{"compound": "Cd3Hg2S4Se", "space_group": "I-4m2", "system": "(100) surface, 8.3 Å film", "method": "DFT-HSE06", "calculated electronic band gap [eV]": 1.8}
{"compound": "LaMn2GeSi", "space_group": "I4mm", "system": "Mo substituting for Mn, 1 in 10", "method": "DFT-r2SCAN", "mean density of states in a window of roughly ±0.4 eV centred on E_F [states/eV per atom]": 0.566, "spin polarization around the Fermi energy [%]": -27.22, "net spin magnetization integrated over the cell [Bohr magnetons]": 33.26, "largest on-site spin moment [Bohr magnetons]": 3.874}
{"compound": "SrCu3Si2", "space_group": "P6_3/mmc, No. 194", "system": "(10-10)-oriented surface, 3.5 Å thick", "method": "DFT-PBEsol", "mean density of states in a window of roughly ±0.2 eV centred on E_F [states/eV per atom]": 0.270}
{"compound": "Y6CSe5", "space_group": "C2/m, No. 12", "system": "(010)-oriented surface, 5.9 Å thick", "method": "DFT-HSE06", "remark": "doubtful: it includes the strain energy of another functional's geometry", "surface energy per unit area [J/m²]": 0.8}